[r²SCAN] PtPdIn (C2/m), (010) surface, 4.1 Å film (remark: doubtful): density of states within about 0.2 eV of the Fermi level = 0.641 states/eV per atom